crystal  space group  method  result
TiFe6Al  P4/mmm  r2SCAN meta-GGA  Ti 3d contribution to N(EF) in states per eV per Ti atom 0.37; Fe 3d contribution to N(EF) in states per eV per Fe atom 0.40; Al 3p contribution to N(EF) in states per eV per Al atom 0.23
ScHf2Pd4Ge4  Immm  r2SCAN meta-GGA  Sc 3d contribution to N(EF) in states per eV per Sc atom 1.06; Hf 5d contribution to N(EF) in states per eV per Hf atom 0.57; Pd 4d contribution to N(EF) in states per eV per Pd atom 0.33; Ge 4s contribution to N(EF) in states per eV per Ge atom 0.012; Ge 4p contribution to N(EF) in states per eV per Ge atom 0.30
Cu2InSn  Pmm2  r2SCAN meta-GGA  Cu 3d contribution to N(EF) in states per eV per Cu atom 0.10; In 5s contribution to N(EF) in states per eV per In atom 0.12; In 5p contribution to N(EF) in states per eV per In atom 0.30; Sn 5s contribution to N(EF) in states per eV per Sn atom 0.095; Sn 5p contribution to N(EF) in states per eV per Sn atom 0.65
KGdAuSe3  Cmcm  r2SCAN+rVV10  Gd 5d contribution to N(EF) in states per eV per Gd atom 0.16; Gd 4f contribution to N(EF) in states per eV per Gd atom 0.054; Au 5d contribution to N(EF) in states per eV per Au atom 0.63; Se 4p contribution to N(EF) in states per eV per Se atom 0.88
Ba2AuZnN  P21/m  r2SCAN+rVV10  Ba 5d contribution to N(EF) in states per eV per Ba atom 0.68; Au 5d contribution to N(EF) in states per eV per Au atom 0.044; Zn 3d contribution to N(EF) in states per eV per Zn atom 0.023; N 2p contribution to N(EF) in states per eV per N atom 0.30
Sc2Mg  Cmcm  r2SCAN meta-GGA  Sc 3d contribution to N(EF) in states per eV per Sc atom 1.02
BaNiSi3  I4mm  r2SCAN meta-GGA  Ba 5d contribution to N(EF) in states per eV per Ba atom 0.19; Ni 3d contribution to N(EF) in states per eV per Ni atom 0.41; Si 3p contribution to N(EF) in states per eV per Si atom 0.30
Zr2MnGe2  C2/m  r2SCAN meta-GGA  Zr 4d contribution to N(EF) in states per eV per Zr atom 0.60; Mn 3d contribution to N(EF) in states per eV per Mn atom 0.81; Ge 4s contribution to N(EF) in states per eV per Ge atom 0.009; Ge 4p contribution to N(EF) in states per eV per Ge atom 0.10
Ag6(BO4)(SO4)  I41/amd  r2SCAN meta-GGA  Ag 4d contribution to N(EF) in states per eV per Ag atom 0.33; B 2p contribution to N(EF) in states per eV per B atom 0.003; S 3p contribution to N(EF) in states per eV per S atom 0.010; O 2p contribution to N(EF) in states per eV per O atom 0.27
Y2CoPtAl4  Amm2  r2SCAN meta-GGA  Y 4d contribution to N(EF) in states per eV per Y atom 0.79; Co 3d contribution to N(EF) in states per eV per Co atom 0.98; Pt 5d contribution to N(EF) in states per eV per Pt atom 0.17; Al 3p contribution to N(EF) in states per eV per Al atom 0.38
Ag2In2Ga  C2/m  r2SCAN meta-GGA  Ag 4d contribution to N(EF) in states per eV per Ag atom 0.059; In 5s contribution to N(EF) in states per eV per In atom 0.13; In 5p contribution to N(EF) in states per eV per In atom 0.31; Ga 4s contribution to N(EF) in states per eV per Ga atom 0.10; Ga 4p contribution to N(EF) in states per eV per Ga atom 0.38
Y2SnP  R-3m  r2SCAN+rVV10  Y 4d contribution to N(EF) in states per eV per Y atom 0.40; Sn 5s contribution to N(EF) in states per eV per Sn atom 0.007; Sn 5p contribution to N(EF) in states per eV per Sn atom 0.37; P 3p contribution to N(EF) in states per eV per P atom 0.023